Ag3PtCu2Al10 (Amm2) | PET-MAD-S 1.6 (machine-learned potential) | E_f: -0.14 eV atom⁻¹
orthorhombic Mo5Ta3 (Imm2, #44) | r²SCAN+SOC (remark: doubtful: it includes the strain energy of another functional's geometry) | E_f: -0.17 eV atom⁻¹
orthorhombic Pb2AcNaS4 (Cccm, #66) | PET-OMat-S+D3(BJ) (machine-learned potential) | E_f: -1.24 eV atom⁻¹
tetragonal InBa5 (P4/mmm, #123) | DFT (r2SCAN) | E_f: -0.17 eV atom⁻¹
tetragonal Mn4KAs3 (P4/mmm, #123) | DFT (r2SCAN) | E_f: -0.39 eV atom⁻¹
orthorhombic Sn2IrLi (Cmcm, #63) | DFT (r2SCAN) | E_f: -0.36 eV atom⁻¹
trigonal PbCa2Br6 (P-31m, #162) | DFT (r2SCAN) (remark: doubtful: it includes the strain energy of another functional's geometry) | E_f: -2.02 eV atom⁻¹
tetragonal YSb2 (P4/nmm, #129) | DFT-PBEsol | E_f: -0.74 eV atom⁻¹
tetragonal MnVSrP2 (I-4m2, #119) | DFT-PBEsol (remark: doubtful) | E_f: -0.84 eV atom⁻¹
trigonal Al2CrZr3C2 (P3m1, #156) | AM05 (remark: doubtful: it includes the strain energy of another functional's geometry) | E_f: -0.48 eV atom⁻¹
hexagonal TaTi2C (P6_3/mmc, #194) | hybrid DFT (HSE06) | E_f: -0.51 eV atom⁻¹
RuCoNi2Si8 (R-3m) | DFT-PBEsol | E_f: -0.48 eV atom⁻¹
triclinic Al4CuPtCaSr (P1, #1) | hybrid DFT (HSE06) (remark: doubtful: it includes the strain energy of another functional's geometry) | E_f: -0.60 eV atom⁻¹
hexagonal GaZr6Si (P-6m2, #187) | hybrid DFT (HSE06) (remark: doubtful: it includes the strain energy of another functional's geometry) | E_f: -0.35 eV atom⁻¹
trigonal Al2InNAs2 (P3m1, #156) | hybrid DFT (HSE06) (remark: doubtful: it includes the strain energy of another functional's geometry) | E_f: -0.27 eV atom⁻¹
monoclinic C5FeSe5 (C2/c, #15) | DFT (LDA) | E_f: 1.18 eV atom⁻¹
hexagonal MnAgS2 (P6_3/mmc, #194) | DFT-PBEsol | E_f: -0.44 eV atom⁻¹
Ir4Pt5 (I4/mmm) | DFT (r2SCAN) | E_f: 0.09 eV atom⁻¹
tetragonal PtCsFrH2 (P4/nmm, #129) | PET-MAD-S 1.6+D3(BJ) (machine-learned potential) | E_f: -0.36 eV atom⁻¹
tetragonal Na2HCl (P4/mmm, #123) | PET-OMAD-S (machine-learned potential) | E_f: -0.96 eV atom⁻¹
tetragonal Mn2LuSi2 (I4/mmm, #139) | PET-OMat-S (machine-learned potential) | E_f: -0.64 eV atom⁻¹
monoclinic Pb2MnWO6 (lead manganese tungstate) (P2_1/c, #14) | DFT-PBEsol (remark: not the ground state) | E_f: -1.65 eV atom⁻¹
orthorhombic Na2BaGeSSe3 (Cmc2_1, #36) | DFT-PBEsol | E_f: -1.13 eV atom⁻¹
trigonal ordered VSe0.25Te1.75 (P3m1, #156) | DFT (LDA) (remark: doubtful: it includes the strain energy of another functional's geometry) | E_f: -0.32 eV atom⁻¹